Calculated properties

When an O atom (of a hydroxyl; neighbours Zn at 2.02 Å (which has 4 O), In at 2.11 Å (6 O); H at 0.973 Å; 0.97 Å from the defect) at interstitial H (charge -1; as a hydroxyl; nearest metals Zn at 2.6 Å, Ga at 2.7 Å, In at 2.7 Å, In at 2.7 Å and Zn at 3.1 Å) in amorphous In-Ga-Zn oxide (In:Ga:Zn = 2:1:1) is calculated with r²SCAN ΔSCF (remark: a learned potential made the glass; it may ionize in a larger cell; metals trap two of the electrons, and in HSE06 such forms are almost never as stable as charge +1; without the cell's charged background, about 0.2 eV higher per unit of positive charge), the O 1s core-level binding energy shift relative to the O average in the defect-free film is 0.60 eV.
We ran LAK ΔSCF on r²SCAN geometries on an O atom (neighbours Ga at 1.84 Å (which has 4 O), Ga at 1.91 Å (5 O), In at 2.22 Å (5 O); 2.49 Å from the defect) at an O vacancy (charge 0; the missing O was bonded to 1 In and 2 Ga; nearest metals Ga at 1.5 Å, In at 1.9 Å, Ga at 2.4 Å, Ga at 3.3 Å and Ga at 3.7 Å) in a-InGaZnO (In:Ga:Zn = 2:3:1) (remark: not checked against measurements; a learned potential made the glass) and found that its O 1s core-level binding energy shift relative to the O average in the defect-free film is -0.25 eV.
We ran r²SCAN ΔSCF on HSE06 geometries on an O atom (bonded to 1 Al at 1.75 Å and 2 Zr at 2.09 to 2.13 Å; 2.3 Å from the defect's centre; 0.4 Å into the amorphous Al2O3 from the interface) at an O vacancy (charge 0; 2.0 Å into the amorphous Al2O3 from the interface) in a stack of amorphous ZrO2 film on amorphous Al2O3 (remark: atoms' shifts narrowly missed their lab check; one small model of the interface; includes this model's interface dipole) and found that its O 1s core-electron binding energy shift (ΔCEBE), zeroed at the interior average of the amorphous ZrO2 film without the defect is 0.58 eV.
When an O atom (in C4CoO4; bonded to C; O-C 1.16 Å; one of 6 alike) of reacted Co2(CO)8 (split into 2 × C4CoO4 (on Cu)) on bare Cu(111) (coverage 1.14 per nm²) is calculated with RPBE ΔSCF on r²SCAN+rVV10 geometries (remark: not checked against measurements; other products may be lower), the ΔEB(O 1s) + Φ(adsorbate-free surface), relative to the average over 6 O bonded to C in gaseous Co2(CO)8 is -3.44 eV.
When an O atom (in C2H3O2; bonded to C, and to Y of the surface) of reacted acetic acid (split into C2H3O2 (on Y) and H (on O)) on hydroxyl-terminated bixbyite Y2O3(111) with 3.1 bridging OH groups per square nanometer (coverage 0.52 per nm²) is calculated with PBEsol ΔSCF on r²SCAN+rVV10 geometries (remark: not checked against measurements; other products may be lower), the O 1s core-electron binding energy shift (ΔCEBE) relative to O bound to C in an isolated AcOH molecule is -2.16 eV.
We ran HSE06 ΔSCF on r²SCAN+rVV10 geometries on a surface O atom (bonded to 3 La, and to Si of the adsorbate; 0.5 Å above the adsorbate-free surface's top heavy atom) beside reacted Si2H6 (split into SiH3 (on O) and SiH3 (on La)) on clean hexagonal La2O3(0001) (coverage 0.83 per nm²) (remark: its lab check passed, but had no case like this; the substrate's O line converged slowly; other products may be lower; a little less sure, as it converged slowly) and found that its EB(O 1s) − EB(substrate O 1s) is 2.36 eV.
When an O atom (of a hydroxyl; neighbours Ga at 2.16 Å (which has 5 O), In at 2.20 Å (6 O), In at 2.20 Å (6 O); H at 0.969 Å; 0.97 Å from the defect) at an O vacancy holding two H (charge +2; as one H on metal and a hydroxyl; the missing O was bonded to 4 In; nearest metals In at 2.1 Å, In at 2.5 Å, In at 2.6 Å, In at 3.1 Å and In at 3.7 Å) in a-InGaZnO (In:Ga:Zn = 3:1:1) is calculated with LAK ΔSCF on r²SCAN geometries (remark: a learned potential made the glass; without the cell's charged background, about 0.2 eV higher per unit of positive charge), the O 1s core-level binding energy shift relative to the O average in the defect-free film is 1.92 eV.
We ran HSE06 ΔSCF on r²SCAN geometries on the fluorine–yttrium complex (F(O)–Y(Al)) in sapphire (aluminium oxide) (charge +1, atom: O with 3 Al at 1.84 to 1.94 Å and 1 Y at 2.28 Å, 2.3 Å from the defect) (remark: such values missed their lab check) and found that its O 1s core-level shift relative to the perfect crystal is 0.19 eV.
We ran PBEsol ΔSCF on r²SCAN geometries on the chlorine–lanthanum complex (Cl(O)–La(Zr)) in m-zirconium oxide (charge 0, on the O site with 3 Zr at 2.05 to 2.16 Å, atom: O with 2 Zr at 1.98 to 2.14 Å and 1 La at 2.25 Å, 2.2 Å from the defect) (remark: such values missed their lab check) and found that its O 1s BE shift referenced to the same crystallographic site in the pristine host is -0.26 eV and its O 1s core-level binding energy shift relative to the average over O sites in the perfect crystal is -0.48 eV.
We ran LAK ΔSCF on r²SCAN geometries on an O atom (neighbours Zn at 2.00 Å (which has 4 O), In at 2.11 Å (5 O), Zn at 2.15 Å (4 O), In at 2.22 Å (5 O); 3.76 Å from the defect) at an O vacancy holding one H (charge -1; as H on metal; the missing O was bonded to 2 In and 2 Zn; nearest metals In at 1.6 Å, In at 2.0 Å, Zn at 2.1 Å, Zn at 3.2 Å and Zn at 3.5 Å) in a-InGaZnO (In:Ga:Zn = 5:1:3) (remark: not checked against measurements; a learned potential made the glass; metals trap two of the electrons, and in HSE06 such forms are almost never as stable as charge +1; without the cell's charged background, about 0.2 eV higher per unit of positive charge) and found that its O 1s core-level binding energy shift relative to the O average in the defect-free film is 0.25 eV.
When an O atom (bonded to 4 Al at 1.81 to 2.13 Å; 2.3 Å from the defect's centre; 5.0 Å into the amorphous Al2O3 from the interface at the Si face (0001) of 4H-SiC) at an O vacancy (charge 0; 5.3 Å into the amorphous Al2O3 from the interface at the C face (000-1) of 4H-SiC) in a stack of Al2O3 film on (0001)-oriented 4H-SiC is calculated with PBEsol ΔSCF on HSE06 geometries (remark: atoms' shifts narrowly missed their lab check; one small model of the interface; not converged with the cell's size), the O 1s core-electron binding energy shift (ΔCEBE), zeroed at the interior average of the amorphous Al2O3 film without the defect is 0.27 eV and the ΔE_init(O 1s) relative to the mean binding energy inside defect-free a-Al2O3 is 0.50 eV.
We ran LAK ΔSCF on r²SCAN geometries on a random atom in amorphous indium-zinc oxide (1:2 In:Zn) (defect-free) (remark: not checked against measurements; a learned potential made the glass) and found that its O 1s ⟨ΔEb⟩ over 56 sites (zero at the mean O binding energy of the film without defects) is -0.01 eV, its Eb(O 1s, lowest of 56 sites) − Eb(O 1s, defect-free film mean) is -0.86 eV, its O 1s core-level binding energy shift relative to the O average in the defect-free film (maximum over 56 sites) is 0.48 eV, its O 1s ΔBE spread (1σ over 56 sites) is 0.28 eV, its site-averaged oxygen 1s core-electron binding energy shift (ΔCEBE) for the 4 sites bonded to 2 indium and 1 zinc atoms, relative to the oxygen mean in the defect-free film is -0.15 eV and its site-averaged oxygen 1s core-electron binding energy shift (ΔCEBE) for the 17 sites bonded to 2 indium and 2 zinc atoms, relative to the oxygen mean in the defect-free film is -0.08 eV.
When an O atom (bonded to 1 Hf at 2.01 Å and 2 Zr at 2.18 to 2.20 Å; 2.7 Å from the defect's centre; 1.9 Å into the amorphous Hf0.5Zr0.5O2 from the SiO2/Hf0.5Zr0.5O2 interface nearest the channel's lower face) at an O vacancy (charge 0; 2.8 Å into the amorphous Hf0.5Zr0.5O2 from the SiO2/Hf0.5Zr0.5O2 interface nearest the channel's lower face) in a stack of Hf0.5Zr0.5O2/SiO2 gate stack on Si(001) is calculated with r²SCAN ΔSCF on HSE06 geometries (remark: atoms' shifts narrowly missed their lab check; one small model of the interface; a final state kept from drawing electrons into an empty level), the change in the same atom's O 1s binding energy on introducing the defect is -0.05 eV.
We ran HSE06 ΔSCF on an O atom (bonded to 1 H at 1.00 Å, 2 Hf at 2.12 to 2.56 Å and 1 Zn at 2.17 Å; bonded to the added H; 1.0 Å into the amorphous HfO2 from the interface) at Al on In's site with added H (charge +1; 0.6 Å into the amorphous In3GaZn2O8 from the interface) in a stack of amorphous HfO2 film on amorphous In3GaZn2O8 (remark: atoms' shifts narrowly missed their lab check; one small model of the interface) and found that its O 1s core-electron binding energy shift (ΔCEBE), zeroed at the interior average of the amorphous HfO2 film without the defect is 1.19 eV.
When an O atom (in C8H10O2Ru; bonded to C; the higher in binding energy of 2 such) of the adsorbed product of the step Ru(dmbd)(CO)3 → Ru(dmbd)(CO)2* + CO* (dmbd = 2,3-dimethylbutadiene) on Pt(111) surface with a 1/4 ML (2×2) oxygen overlayer in fcc hollow sites (coverage 0.94 per nm²) is calculated with RPBE ΔSCF on r²SCAN+rVV10 geometries (remark: not checked against measurements; the program warned about the relaxation's electronic state; the product may have lower forms), the O 1s CLS after adding the surface's pre-adsorption work function (ref. O bonded to C in Ru(dmbd)(CO)3 gas) is -2.06 eV.
We ran HSE06 ΔSCF on an O atom (bonded to 2 Si at 1.65 to 1.66 Å with an angle of 140°; 2.6 Å from the defect's centre; 2.9 Å into the amorphous SiO2 from the Si/SiO2 interface at the channel's upper face) at an O vacancy (charge 0; 2.2 Å into the amorphous SiO2 from the Si/SiO2 interface at the channel's upper face) in a stack of ZrO2/SiO2 gate stack on Si(001) (remark: atoms' shifts narrowly missed their lab check; one small model of the interface) and found that its change in the same atom's O 1s binding energy on introducing the defect is -0.38 eV.
When an O atom (bonded to 1 Al at 1.71 Å and 2 Zr at 1.99 to 2.74 Å; bonded to the added Al; 2.1 Å into the monoclinic ZrO2(010) from the electrode's outer plane) at Al on Ti's site (1.0 Å outside the electrode's outer plane) in a stack of monoclinic ZrO2(010) slab contacted on both sides by TiN(001), with a surplus of 5.5 O atoms nm⁻² is calculated with LAK ΔSCF on r²SCAN geometries (remark: atoms' shifts narrowly missed their lab check; one small model of the interface; atoms move off their sites), the change in the same atom's O 1s binding energy on introducing the defect is 0.60 eV.
When an O atom (neighbours Ga at 1.95 Å (which has 3 O), In at 2.14 Å (5 O), In at 2.15 Å (6 O), In at 2.36 Å (6 O); 3.03 Å from the defect) at an O vacancy holding one H (charge +1; as H on metal; the missing O was bonded to 1 In, 1 Ga and 2 Zn; nearest metals Ga at 1.9 Å, Zn at 2.3 Å, In at 2.5 Å, Zn at 2.6 Å and Ga at 3.2 Å) in a-InGaZnO (In:Ga:Zn = 3:2:1) is calculated with LAK ΔSCF on r²SCAN geometries (remark: not checked against measurements; a learned potential made the glass; includes a lasting rearrangement of the glass; without the cell's charged background, about 0.2 eV higher per unit of positive charge), the O 1s core-level binding energy shift relative to the O average in the defect-free film is 0.81 eV.
We ran r²SCAN ΔSCF on an O atom (neighbours Zn at 1.96 Å (which has 4 O), Zn at 1.97 Å (4 O), Zn at 2.04 Å (4 O), Zn at 2.05 Å (4 O)) in amorphous gallium-zinc oxide (1:5 Ga:Zn) (defect-free, quenched sample 6) (remark: not checked against measurements; a learned potential made the glass) and found that its O 1s core-level binding energy shift relative to the O average in the defect-free film is 0.43 eV.
When an O atom (in HOZn; bonded to H and Zn; accepting an H bond from O) of the adsorbed product of the step O-ZnEt* + H2O → O-Zn(OH)* + C2H6 (earlier: ZnEt2 binds at O-H and loses Et as C2H6) on hydroxylated rutile SnO2(110), with 4.7 terminal OH and 4.7 bridging OH per nm² (coverage 0.78 per nm²) is calculated with HSE06 ΔSCF on r²SCAN+rVV10 geometries (remark: not checked against measurements; the product may have lower forms), the O 1s XPS peak shift in binding energy, referenced to O with 2 bonded H neighbours in H2O vapour is -3.67 eV.
When an O atom (bonded to 3 Al at 1.80 to 1.88 Å; 2.5 Å from the defect's centre; 1.9 Å into the amorphous Al2O3 from the interface) at an O vacancy (charge 0; 1.0 Å into the amorphous Al2O3 from the interface) in a stack of β-Ga2O3(-201) capped with amorphous Al2O3 is calculated with r²SCAN ΔSCF on HSE06 geometries (remark: atoms' shifts narrowly missed their lab check; one small model of the interface; the glass has partly ordered; includes this model's interface dipole), the EB shift of O 1s referenced to the mean line in β-Ga2O3 without the defect is 0.11 eV.
We ran RPBE ΔSCF on r²SCAN+rVV10 geometries on an O atom (bonded to H and O) of intact adsorbed H2O2 on uncovered (0001) face of cobalt (coverage 1.19 per nm²) (remark: not checked against measurements; at best metastable, as a reacted form is lower) and found that its O 1s CLS (ref. O bonded to H and O in gaseous H2O2, work function of the adsorbate-free surface added) is -4.46 eV.
When an added O atom (bonded to 6 Ti at 2.15 to 2.48 Å; 4.4 Å into the electrode from the electrode's outer plane) at O on N's site (4.4 Å into the electrode from the electrode's outer plane) in a stack of monoclinic HfO2(010) slab contacted on both sides by TiN(001), with a surplus of 7.5 O atoms nm⁻² is calculated with r²SCAN ΔSCF (remark: atoms' shifts narrowly missed their lab check; one small model of the interface; the shift's zero is unsure by a few tenths of an eV; includes this model's interface dipole), the O 1s core-level shift relative to the mean binding energy 3 to 5.5 Å from the metal in defect-free monoclinic HfO2(010) is 0.20 eV.
We ran LAK ΔSCF on r²SCAN geometries on an O atom (of a hydroxyl; neighbours Ga at 1.87 Å (which has 4 O), Ga at 1.96 Å (6 O); H at 0.976 Å; 0.98 Å from the defect) at interstitial H (charge +1; as a hydroxyl; nearest metals Ga at 2.4 Å, Ga at 2.5 Å, In at 3.0 Å, Ga at 3.2 Å and Ga at 3.3 Å) in amorphous In-Ga oxide (In:Ga = 1:2) (remark: a learned potential made the glass; includes a lasting rearrangement of the glass; without the cell's charged background, about 0.2 eV higher per unit of positive charge) and found that its O 1s core-level binding energy shift relative to the O average in the defect-free film is 1.67 eV.